Formula; Space group; Functional; Result
Ba₂Bi₂O₂Te₃; C2/m; r2SCAN+rVV10; "electron mass (along b) 0.12 m_e; electron mass (at 14° from the normal to the bc plane) 1.5 m_e; electron mass (at 14° from c) 5.1 m_e"
Cs₂LaPrS₄; P2/m; r2SCAN+rVV10; "electron mass (along b) 0.54 m_e; electron mass (at 10° from a) 0.55 m_e; electron mass (at 10° from the normal to the ab plane) 0.64 m_e"